Simulation summary

MACE-MPA-0 (machine-learned potential) gives NbHf₂Sb [P4/mmm, no. 123] a bulk modulus of 129 GPa.
MACE-MPA-0 (machine-learned potential) predicts that ordered Mg₀.₂Cd₀.₈S [R3m, no. 160] has a bulk modulus of 52 GPa.
PBEsol predicts that Au₂Pd₂Ti₃Zr₅ [Imm2, no. 44] has a bulk modulus of 137 GPa.
PBEsol predicts that Ru₃WTi₄ [P4/mmm, no. 123] has a bulk modulus of 226 GPa.
PBEsol gives Co2AgAl4 [R-3m] a bulk modulus of 127 GPa.
MACE-MPA-0 (machine-learned potential) gives Zn₅Sc₄Lu₂Si [C2/m, no. 12] a bulk modulus of 67 GPa.
r²SCAN predicts that Al₂CuCo [Cmme, no. 67] has a bulk modulus of 164 GPa.
MACE-MPA-0 (machine-learned potential) gives Ba₂PI [R3̄m, no. 166] a bulk modulus of 19 GPa.
PBEsol predicts that Zn₂Pt₃ [R3̄m, no. 166] has a bulk modulus of 216 GPa.
PET-MAD-S 1.6 (machine-learned potential) gives BaCa3Pd [P63/mmc] a bulk modulus of 18 GPa.
PET-OMAD-S (machine-learned potential) predicts that AlZr₂Si₂ [Immm, no. 71] has a bulk modulus of 126 GPa.
EAM (force field) gives MoCo2 [P63/mmc] a bulk modulus of 174 GPa.
PBEsol predicts that CuNiSr₂P₂ [P6̄m2, no. 187] has a bulk modulus of 81 GPa.
EAM (force field) predicts that NiPt₂Co [Pmm2, no. 25] has a bulk modulus of 219 GPa.
PET-MAD-S 1.6 (machine-learned potential) gives RuTaHf₂ [P4/mmm, no. 123] a bulk modulus of 149 GPa.
PBEsol gives Ni₅Ti [Cmmm, no. 65] a bulk modulus of 220 GPa.
MACE-MPA-0 (machine-learned potential) predicts that NiCu₃Ru₂W₂ [Fmmm, no. 69] has a bulk modulus of 250 GPa.
r²SCAN gives Pd₆Sc₃Lu₂Y [Immm, no. 71] a bulk modulus of 112 GPa.
r²SCAN predicts that RhIr3 [Fmmm] has a bulk modulus of 356 GPa.
PBEsol gives Zn₄CdSe₄Te [Imm2, no. 44] a bulk modulus of 59 GPa.
PET-OMat-S (machine-learned potential) predicts that Bi₃Zn₄K [R3̄m, no. 166] has a bulk modulus of 24 GPa.
PBEsol gives bcc tantalum metal a bulk modulus of 205 GPa. Experimentally, it has a bulk modulus of 194 GPa (bcc, ultrasonic).
SevenNet-0 (machine-learned potential) predicts that Pt₃CoFe₂ [P2/m, no. 10] has a bulk modulus of 179 GPa.
MACE-MPA-0 (machine-learned potential) predicts that In4AlP4Sb [Cm] has a bulk modulus of 64 GPa.
PBEsol gives ZrTi5NbBi [Amm2] a bulk modulus of 113 GPa.
r²SCAN predicts that ZrRu2Ge2 [I4/mmm] has a bulk modulus of 182 GPa.
rVV10 gives Nb₂NiS₆ [C2/m, no. 12] a bulk modulus of 47 GPa.
MACE-MPA-0 (machine-learned potential) gives Ti4TaNb3Ru8 [R-3m] a bulk modulus of 206 GPa.
PET-OMat-S (machine-learned potential) gives Hf3Pd2NiGaAl2 [Amm2] a bulk modulus of 135 GPa.
PET-OMat-S (machine-learned potential) gives Co₄Fe₅Ge [C2/m, no. 12] a bulk modulus of 178 GPa.
PBEsol gives CuMgP [P6₃mc, no. 186] a bulk modulus of 97 GPa.
PBEsol predicts that Pt₂PdTa₃ [P4/mmm, no. 123] has a bulk modulus of 257 GPa.